Calculated properties

Formula & Symmetry & System & Functional & Remark & Total spin population on the O atoms [electrons] & Total spin population on the Se atoms [electrons] & Total spin population on the Si atoms [electrons] \\
\hline
α-quartz SiO2 & P3221 & Se on O's site, charge -1, spin 1/2, about C1 symmetry & HSE06 & this charge is never the stable one & 0.27 & 0.23 & 0.50 \\